Computed values

| Formula | System | Theory | Remark | In 3d core-level binding energy shift relative to the In average in the defect-free film [eV] |
|---|---|---|---|---|
| non-crystalline In2O3 | In atom (with a share of the trapped electrons; neighbours O at 2.09, 2.14, 2.14 and 2.47 Å; nearest metal In at 3.04 Å; 4.18 Å from the defect) at interstitial H (charge -1; as a hydroxyl; nearest metals In at 2.3 Å, In at 2.6 Å, In at 2.7 Å, In at 2.8 Å and In at 3.0 Å) | HSE06 ΔSCF on r²SCAN geometries | not checked against measurements; a learned potential made the glass; it may ionize in a larger cell; metals trap two of the electrons, and in HSE06 such forms are almost never as stable as charge +1; includes a lasting rearrangement of the glass; without the cell's charged background, about 0.2 eV higher per unit of positive charge | -0.45 |
| non-crystalline InGaZnO4 | In atom (neighbours O at 2.04, 2.06, 2.06 and 2.09 Å; nearest metal In at 2.97 Å; 2.52 Å from the defect) at an O vacancy (charge +2; the missing O was bonded to 2 In and 1 Ga; nearest metals Ga at 2.1 Å, In at 2.5 Å, In at 2.5 Å, Ga at 2.6 Å and Ga at 3.3 Å) | HSE06 ΔSCF on r²SCAN geometries | not checked against measurements; a learned potential made the glass; without the cell's charged background, about 0.2 eV higher per unit of positive charge | 0.36 |
| amorphous In-Ga-Zn-O (In:Ga:Zn = 2:1:2) | In atom (with a share of the trapped electrons; neighbours O at 2.15, 2.19, 2.32, 2.44 and 2.61 Å; nearest metal In at 2.83 Å; 2.63 Å from the defect) at interstitial H (charge -1; as a hydroxyl; nearest metals Ga at 2.3 Å, In at 2.4 Å, In at 2.6 Å, Zn at 2.7 Å and In at 2.9 Å) | LAK ΔSCF on r²SCAN geometries | not checked against measurements; a learned potential made the glass; metals trap two of the electrons, and in HSE06 such forms are almost never as stable as charge +1; without the cell's charged background, about 0.2 eV higher per unit of positive charge | -0.19 |
| amorphous In-Zn oxide (In:Zn = 5:1) | In atom (with a share of the trapped electrons; neighbours O at 2.09, 2.24, 2.30, 2.35 and 2.61 Å; nearest metal In at 2.83 Å; 2.66 Å from the defect) at interstitial H (charge -1; as a hydroxyl; nearest metals In at 2.4 Å, In at 2.7 Å, In at 2.7 Å, In at 2.7 Å and In at 2.8 Å) | LAK ΔSCF on r²SCAN geometries | not checked against measurements; a learned potential made the glass; it may ionize in a larger cell; metals trap two of the electrons, and in HSE06 such forms are almost never as stable as charge +1; without the cell's charged background, about 0.2 eV higher per unit of positive charge | -0.46 |
| amorphous In-Ga-O with In:Ga = 3:1 | In atom (neighbours O at 2.05, 2.10, 2.11, 2.11 and 2.18 Å; nearest metal In at 3.20 Å; 2.25 Å from the defect) at an O vacancy (charge +2; the missing O was bonded to 1 In and 2 Ga; nearest metals Ga at 2.0 Å, Ga at 2.1 Å, In at 2.2 Å, Ga at 3.2 Å and In at 3.2 Å) | HSE06 ΔSCF on r²SCAN geometries | not checked against measurements; a learned potential made the glass; without the cell's charged background, about 0.2 eV higher per unit of positive charge | -0.16 |
| amorphous In-Ga-Zn-O (In:Ga:Zn = 1:2:1) | In atom (neighbours O at 2.15, 2.15, 2.17, 2.18 and 2.18 Å; nearest metal Zn at 2.90 Å), sample 4, generated by quenching, no defect introduced | LAK ΔSCF on r²SCAN geometries | not checked against measurements; a learned potential made the glass | 0.62 |
| amorphous In-Ga-Zn oxide (In:Ga:Zn = 3:1:2) | In atom (neighbours O at 2.14, 2.17, 2.17, 2.21, 2.28 and 2.45 Å; nearest metal Zn at 3.16 Å), defect-free, quenched sample 2 | LAK ΔSCF on r²SCAN geometries | not checked against measurements; a learned potential made the glass | 0.19 |
| amorphous In-Ga-Zn-O (In:Ga:Zn = 10:1:1) | In atom (with a share of the trapped electrons; neighbours O at 2.17, 2.19, 2.20 and 2.39 Å; nearest metal In at 2.97 Å; 1.95 Å from the defect) at an O vacancy holding one H (charge -1; as H on metal; the missing O was bonded to 3 In and 1 Zn; nearest metals In at 1.7 Å, In at 2.0 Å, In at 2.3 Å, In at 3.5 Å and In at 3.9 Å) | LAK ΔSCF on r²SCAN geometries | not checked against measurements; a learned potential made the glass; it may ionize in a larger cell; metals trap two of the electrons, and in HSE06 such forms are almost never as stable as charge +1; without the cell's charged background, about 0.2 eV higher per unit of positive charge | -0.71 |
| amorphous In-Ga-O with In:Ga = 1:1 | In atom (with a share of the trapped electrons; neighbours O at 2.14, 2.16 and 2.17 Å; nearest metal Ga at 2.67 Å; 3.5 Å from the defect) at interstitial H (charge -1; as a hydroxyl; nearest metals Ga at 2.4 Å, Ga at 2.5 Å, In at 2.7 Å, In at 2.7 Å and Ga at 2.7 Å) | HSE06 ΔSCF on r²SCAN geometries | not checked against measurements; a learned potential made the glass; metals trap two of the electrons, and in HSE06 such forms are almost never as stable as charge +1; includes a lasting rearrangement of the glass; without the cell's charged background, about 0.2 eV higher per unit of positive charge | -0.56 |